Computed values

Calculations on monoclinic BaWN₃(010) (space group C2/m, No. 12) (t_film = 3.9 Å) with vdW-DF-cx yield a conduction band minimum below the vacuum level of 1.7 eV.
With WC, we obtain for Li substituting for Mg in SrMg4Y3 (space group P4/mmm) (1 in 16) a N(E) within ~0.4 eV of EF of 1.039 states/eV per atom.
Calculations on a neutral Ni vacancy in ScNi4Au (space group F-43m) (24-atom cell) with r2SCAN yield a N(E) within ~0.4 eV of EF of 0.874 states/eV per atom, a spin polarization near the Fermi level of -43.50 %, a total spin moment per cell of 5.056 Bohr magnetons and a largest single-site spin moment (m_max) of 0.479 Bohr magnetons.
With r2SCAN+rVV10, we obtain for a neutral Ca vacancy in Ca2Ir4NiP3 (space group P-4m2) (30-atom cell, from the pure elements) a formation enthalpy of 3.8 eV.
Calculations on orthorhombic WPt₂Ge₃(010) (space group Pmc2₁, No. 26) (t_film = 9.3 Å) with LDA yield a calculated band gap of 0.0 eV.
With HSE06, we obtain for orthorhombic ordered In₀.₄Al₀.₆As₀.₆Sb₀.₄ (space group Imm2, No. 44) a calculated maximum gap around the Fermi energy of 1.022 eV and a calculated energy of the lowest unoccupied state relative to the highest occupied state of 1.022 eV.
With PBEsol, we obtain for rhombohedral Ta₆V₇ (space group R-3m, No. 166) a N(E) within ~0.4 eV of EF of 1.004 states/eV per atom, a VRH shear modulus G of 57.26 GPa, a VRH-averaged elastic modulus E of 157.5 GPa, a C11 of 283.3 GPa, a C12 of 173.8 GPa and a C13 of 170.3 GPa.
Calculations on the point defect In(Zn) (site 2 of 2) in hexagonal Sr₄Pd₅Zn₃ (space group P-6m2, No. 187) (site fraction 1/9) with HSE06 yield a substitution energy of -0.1 eV.
With r2SCAN, we obtain for monoclinic Ta₃Nb₂VC₆ (space group C2/m, No. 12) a lattice parameter a of 5.421 angstrom, a b of 9.397 angstrom and a cell parameter along the c axis of 5.423 angstrom.
With LDA, we obtain for the (10-10) surface of Ti3MoAl2 (space group P-3m1) (11.6 Å film) a vacuum work function of 4.0 eV.
Calculations on rhombohedral Cs₃K₂AuAs₂(11-20) (space group R-3m, No. 166) (t_film = 8.9 Å) with HISS yield a calculated band gap of 0.6 eV.
Calculations on the point defect Al(Co) (next to 6 Co and 6 Fe) in rhombohedral Fe₂Co₅Pt (space group R3m, No. 160) (20% Al doping) with BEEF-vdW yield a N(E) within ~0.4 eV of EF of 1.092 states/eV per atom, a spin polarization near the Fermi level of -44.55 %, a total spin moment per cell of 10.25 Bohr magnetons and a largest single-site spin moment (m_max) of 1.884 Bohr magnetons.
With rMS-RPBEl, we obtain for tetragonal ScPtPdZn (space group I-4m2, No. 119) a N(E) within ~0.2 eV of EF of 0.335 states/eV per atom and a mean carrier speed at the Fermi energy of 6.400 10⁵ m/s.
With GAM, we obtain for the point defect O(N) in tetragonal Sr₂RhPtN (space group P4/mmm, No. 123) (site fraction 1/6) (remark: doubtful: it includes the strain energy of another functional's geometry) a substitution energy of -2.8 eV.
Calculations on monoclinic Nb₂Mo₃ (space group C2/m, No. 12) with PET-OMat-S (machine-learned potential) yield a minimum optical phonon frequency ω_min at the Γ point (imaginary modes negative) of 148.9 1/cm.
Calculations on orthorhombic ordered MnCl₀.₅I₂.₅ (space group Amm2, No. 38) with vdW-DF2 yield a net magnetization of 1.0 μB per atom.
Calculations on the point defect v(Ag)[0] in rhombohedral Sc₄AuAg₂In (space group R-3m, No. 166) (supercell size: 32 atoms, reference: pure elements) with PBEsol yield a formation enthalpy of 1.3 eV.
Calculations on the point defect v(Pb)[0] (next to 2 S, 3 Se and 1 Te) in triclinic Pb₆S₂Se₃Te (space group P-1, No. 2) (supercell size: 36 atoms) with r2SCAN yield a calculated maximum gap around the Fermi energy of 0.897 eV and a calculated energy of the lowest unoccupied state relative to the highest occupied state of 0.000 eV.
Calculations on orthorhombic ordered SrSe₀.₇₅Te₀.₂₅ (space group Pmmm, No. 47) with r2SCAN yield a ρ of 4.540 g cm⁻³, a mean nearest-neighbor separation of 3.157 angstrom, a lattice parameter a of 4.511 angstrom, a b of 6.407 angstrom, a cell parameter along the c axis of 9.048 angstrom and an average distance between Sr and its 6 nearest neighbours of 3.198 angstrom.
With PBEsol, we obtain for tetragonal TiMnCo₂ (space group P4/mmm, No. 123) (remark: doubtful: the cell and its end members may not have kept one structure) a mixing enthalpy with respect to Pm-3m TiCo and Pm-3m MnCo of -78.50 meV per atom.
Calculations on a (110) film of IrRhZnSn (approximately 9 Å thick, with Co on the outermost Ir sites) with r2SCAN yield a net magnetization of 0.2 μB per atom.
Calculations on monoclinic V₈Cr₃W (space group C2/m, No. 12) with HSE06 yield a calculated band gap of 0.0 eV.
With PBEsol, we obtain for Ge substituting for Pt in Pt3In2 (space group P63/mmc) (1 in 24) a N(E) within ~0.4 eV of EF of 0.279 states/eV per atom.
Calculations on a (10-10) film of Zr₆VGa₂ (ca. 13 Å thick, in the ordered crystal's own setting, outermost Ga sites occupied by In) with optPBE-vdW yield a vacuum work function of 4.0 eV.
With r2SCAN+D3(BJ), we obtain for the point defect Sn(In) in trigonal InSiTe₃ (space group P-31m, No. 162) (site fraction 1/6) a lattice parameter a of 7.085 angstrom, a cell parameter along the c axis of 7.203 angstrom, a mean dopant-site bond length (CN = 6) of 3.070 angstrom and a change in average atomic volume of 0.203 %.
Calculations on In3GaAl4N2P6 (space group Cm) with r2SCAN yield an E_f of -0.4 eV/atom.
Calculations on As substituting for P in Ni5InP (space group P4/mmm) (1 in 4) with r2SCAN yield a substitution energy of 1.1 eV.
With HSE06, we obtain for the (10-11) surface of Y4Pd2Ag (space group R-3m) (4.2 Å film) a N(E) within ~0.2 eV of EF of 0.747 states/eV per atom.
Calculations on Ag substituting for Zn in Sc4Pd2NiZn (space group R-3m) (1 in 4) with HSE06 yield a N(E) within ~0.4 eV of EF of 0.543 states/eV per atom.
With HSE06, we obtain for tetragonal ordered Mg₀.₆Hg₀.₄Se(100) (space group I-4m2, No. 119) (t_film = 4.3 Å) a calculated min. direct gap of 2.365 eV.
With r2SCANh, we obtain for monoclinic ordered AgInSe₀.₅Te₁.₅ (space group C2, No. 5) a calculated band gap of 1.0 eV.
With vdW-DF-C09, we obtain for tetragonal W₃RuIr₂(101) (space group P4/mmm, No. 123) (t_film = 5.4 Å) a calculated band gap of 0.0 eV.